Calculated properties

Q: What does PBEsol ΔSCF on r2SCAN+rVV10 geometries give for a Cl atom (no bond to the surface; accepting 5 H bonds from N) of reacted HCl (split into Cl (with no bond to the surface) and H (on N)) on GaN(10-10) slab with each top Ga terminated by a single NH2 and each top N by a single H (coverage 1.01 per nm²) (remark: not checked against measurements; other products may be lower)?
A: The Cl 2p3/2 binding energy shift relative to Cl bonded to H in gas-phase HCl is -5.91 eV.

Q: What does HSE06 ΔSCF on r2SCAN+rVV10 geometries give for a Cl atom (bonded to Al, and to Hf of the surface; one of 2 alike) of intact adsorbed AlCl3 on amorphous HfO2 with 6.7 F per nm² (coverage 0.84 per nm²) (remark: not checked against measurements; one small patch, and a learned potential made the glass; the surface is metastable, as it has a lower form)?
A: The Cl 2p3/2 binding energy shift relative to Cl bonded to Al in gas-phase AlCl3 is -0.48 eV.

Task: estimate the HSE06 ΔSCF on r2SCAN+rVV10 geometries result for a Cl atom (bonded to 2 Zn of the surface) of reacted SiMe3Cl (split into C3H9Si (on F) and Cl (on Zn)) on wurtzite ZnO(10-10) bearing 11.9 F per nm² after fluorination (coverage 0.75 per nm²) (remark: not checked against measurements; the surface is metastable, as it has a lower form; other products may be lower).
Answer: Cl 2p3/2 binding energy shift relative to Cl bonded to Si in gas-phase trimethylchlorosilane -0.08 eV

Task: estimate the HSE06 ΔSCF on r2SCAN+rVV10 geometries result for a Cl atom (bonded to Si; one of 4 alike) of intact adsorbed SiCl4 on AlN(10-10) slab with each top Al terminated by a single OH and each top N by a single H (coverage 1.08 per nm²) (remark: not checked against measurements; the surface is metastable, as it has a lower form; at best metastable, as a reacted form is lower).
Answer: Cl 2p3/2 binding energy shift relative to Cl bonded to Si in gas-phase SiCl4 -3.57 eV

Q: What does r2SCAN ΔSCF on r2SCAN+rVV10 geometries give for a Cl atom (bonded to Zr, and to W of the surface; one of 3 alike) of intact adsorbed ZrCl4 on adsorbate-free W(110) (coverage 0.88 per nm²) (remark: not checked against measurements; partly dissociated, with a bond stretched by over 18%)?
A: The ΔBE(Cl 2p3/2) vs. Cl bonded to Zr in ZrCl4(g) (adsorbate-free surface work function Φ added) is -2.17 eV, the Cl 2p3/2 BE shift, initial-state part (adsorbate-free surface WF added, reference: Cl bonded to Zr in gas-phase ZrCl4) is 0.36 eV and the electronic relaxation part of the work-function-corrected chlorine 2p3/2 XPS shift vs. Cl attached to Zr in ZrCl4 vapour (Φ of the adsorbate-free surface added) is -2.53 eV.

Task: estimate the r2SCAN ΔSCF on r2SCAN+rVV10 geometries result for a Cl atom (bonded to 3 Ru of the surface; one of 2 alike) of reacted WCl6 (split into Cl4W (on Ru) and 2 × Cl (on Ru)) on adsorbate-free Ru(0001) (coverage 0.99 per nm²) (remark: not checked against measurements; other products may be lower).
Answer: ΔBE(Cl 2p3/2) vs. Cl bonded to W in WCl6(g) (adsorbate-free surface work function Φ added) -1.84 eV, Cl 2p3/2 BE shift, initial-state part (adsorbate-free surface WF added, reference: Cl bonded to W in gas-phase WCl6) 0.49 eV and electronic relaxation part of the work-function-corrected chlorine 2p3/2 XPS shift vs. Cl attached to W in WCl6 vapour (Φ of the adsorbate-free surface added) -2.33 eV

Task: estimate the PBEsol ΔSCF on r2SCAN+rVV10 geometries result for a Cl atom (bonded to Si; Cl-Si 2.11 Å; one of 4 alike) of intact adsorbed Si2Cl6 on bare Si0.5Ge0.5(100), with buckled dimers (p(2×2)) (coverage 0.82 per nm²) (remark: not checked against measurements; one random arrangement of the alloy; at best metastable, as a reacted form is lower).
Answer: Cl 2p3/2 binding energy shift relative to Cl bonded to Si in gas-phase Si2Cl6 -2.48 eV

Task: estimate the r2SCAN ΔSCF on r2SCAN+rVV10 geometries result for a Cl atom (in Cl2Ti; bonded to Ti, and to Rh of the surface; one of 2 alike) of the adsorbed product of the step TiCl3* → TiCl2* + Cl* (earlier: TiCl4 dissociates at its bond to Cl) on adsorbate-free Rh(111) (coverage 1.01 per nm²) (remark: not checked against measurements; the product may have lower forms).
Answer: ΔBE(Cl 2p3/2) vs. Cl bonded to Ti in TiCl4(g) (adsorbate-free surface work function Φ added) -2.44 eV, Cl 2p3/2 BE shift, initial-state part (adsorbate-free surface WF added, reference: Cl bonded to Ti in gas-phase TiCl4) -0.03 eV and electronic relaxation part of the work-function-corrected chlorine 2p3/2 XPS shift vs. Cl attached to Ti in TiCl4 vapour (Φ of the adsorbate-free surface added) -2.41 eV